DFT results

MoTeS/PtTe2 van der Waals heterostructure by r2SCAN+rVV10 with HSE06 band edges (remark: unreliable, as it has next to no gap) -> electron barrier from the lower sheet into the upper -0.566 eV
MoTeS on Mo0.5W0.5Te2 by r2SCAN+rVV10 with HSE06 band edges -> electron barrier from the lower sheet into the upper -0.961 eV
In2Se3-oct on PtSe2 by r2SCAN+rVV10 with HSE06 band edges -> electron barrier from the lower sheet into the upper -1.18 eV
ZrNBr on GaSe by r2SCAN+rVV10 with HSE06 band edges -> electron barrier from the lower sheet into the upper -1.06 eV